Q: What does PET-OMAD-S (machine-learned potential) give for ZnSnGePAs [P1, #1] ((001)-plane biaxial strain: -2%)?
A: The E_strained − E_unstrained is 6.180 meV atom⁻¹ and the mean in-plane normal stress in the tension-positive convention is -2.318 GPa.

Q: What does PET-OMAD-S+D3(BJ) (machine-learned potential) give for C2H4S2 [Pna21] (+0.75% shear strain between [010] and [100]) (remark: doubtful: it relaxed to a cell whose proportions differ from the given one's by over 8%)?
A: The E_strained − E_unstrained is 0.190 meV atom⁻¹ and the shear component of the stress tensor is 0.022 GPa.

Q: What does non-SCC DFTB (tight binding) give for SiO2 [P212121, #19] ((001)-plane biaxial strain: -1%)?
A: The E_strained − E_unstrained is 0.356 meV atom⁻¹ and the mean in-plane normal stress in the tension-positive convention is -0.429 GPa.

Q: What does PET-OMat-S (machine-learned potential) give for Rb2GeBr2I2 [I4/mmm, #139] ((001)-plane biaxial strain: +2%)?
A: The E_strained − E_unstrained is 3.517 meV atom⁻¹ and the mean in-plane normal stress in the tension-positive convention is 0.646 GPa.

Q: What does vdW-DF3-opt2 give for wurtzite InSb [P63mc, #186] (under +3.38% shear between [11-20] and [0001])?
A: The E_strained − E_unstrained is 1.851 meV atom⁻¹ and the shear component of the stress tensor is 0.495 GPa.

Q: What does Stillinger-Weber (force field) give for Cd3Zn5S6Te2 [P3m1] (+0.8% biaxial strain in the (0001) plane)?
A: The E_strained − E_unstrained is 1.645 meV atom⁻¹ and the mean in-plane normal stress in the tension-positive convention is 1.356 GPa.

Q: What does PBEsol give for Cs2PtF6 [P-3m1, #164] (under +2.25% shear between [1-100] and [11-20])?
A: The E_strained − E_unstrained is 0.605 meV atom⁻¹ and the shear component of the stress tensor is 0.303 GPa.

Q: What does optPBE-vdW give for BeHg4Te5 [I-4, #82] ((001)-plane biaxial strain: +0.8%)?
A: The E_strained − E_unstrained is 0.481 meV atom⁻¹ and the mean in-plane normal stress in the tension-positive convention is 0.282 GPa.